DFT results

amorphous InGaZnO4, Ga atom (bonded to 4 O; 3.34 Å from the defect) at an O vacancy holding two H (charge 0; as two H on metals; the missing O was bonded to 1 Ga and 2 Zn; nearest metals Zn at 1.5 Å, Zn at 2.7 Å, Zn at 2.8 Å, Zn at 3.5 Å and Ga at 3.5 Å)
functional: r2SCAN
remark: such values missed their lab check; a learned potential made the glass; the structure isn't a minimum in HSE06; includes a lasting rearrangement of the glass
⁷¹Ga QCC (C_Q): 6.1 MHz
quadrupole asymmetry parameter η: 0.60

bare α-quartz SiO2(0001), closed by siloxane bridges
functional: r2SCAN+rVV10
remark: this level lies at the slab's back; a thin slab's edges, which may be those of its other face
valence band edge position vs. vacuum: -8.74 eV

the reaction cyclo[CCHCHCHCH]* → CHCHCHCCH* on Ru(10-11)
functional: rev-vdW-DF2
remark: this method missed its lab check
barrier height from the adsorbed reactant to the transition state: 0.46 eV

Si(111) with one H on each top Si atom, etch step (*Si)GeF3 + HF(g) + H2O(g) → *SiH + GeF4(g) + H2O(g) (HF breaking the last Ge-Si back bond, with H2O as the proton's relay), cell area 1.15 nm²
functional: RPBE//r2SCAN+rVV10
remark: r2SCAN+rVV10 missed its lab check on barriers
intrinsic barrier from the adsorbed state: 2.31 eV
transition state energy with respect to the separated reactants: 1.96 eV
reverse activation barrier relative to the adsorbed products: 1.76 eV

elementary step CCC* + * → C2* + C* on Mo(110)
functional: harmonic transition-state theory on optB88-vdW//rev-vdW-DF2
remark: the same calculation in rev-vdW-DF2 missed its lab check on barriers
log10 of the forward rate coefficient in s⁻¹ at 200 °C: 3.9
log10 of the forward rate coefficient in s⁻¹ at 300 °C: 5.6
log10 of the forward rate coefficient in s⁻¹ at 400 °C: 6.7
log10 of the backward rate constant in site⁻¹ s⁻¹ at 300 °C and unit coverages: -1.4